[GGA-PBE] MoWO6 (Cmm2), relaxed from Cmm2 form 2 (remark: doubtful: a label or description may not fit the structure that was computed): total energy difference per atom relative to orthorhombic Cmm2 (form 1) = 0.000 meV atom⁻¹